Calculated properties

G0W0@ωB97X-D3(BJ)//ωB97X-D3(BJ) predicts that gaseous Mn(iPr-amd)2 (name: bis(N,N'-diisopropylacetamidinato)manganese) (remark: not checked against measurements) has a binding energy of occupied level 25 (counted from the highest, with levels of like energy grouped) of 14.1 eV, a binding energy of occupied level 26 (counted from the highest, with levels of like energy grouped) of 14.4 eV, a binding energy of occupied level 27 (counted from the highest, with levels of like energy grouped) of 15.0 eV, a binding energy of occupied level 28 (counted from the highest, with levels of like energy grouped) of 15.7 eV, a binding energy of occupied level 29 (counted from the highest, with levels of like energy grouped) of 16.4 eV and a binding energy of occupied level 30 (counted from the highest, with levels of like energy grouped) of 17.0 eV.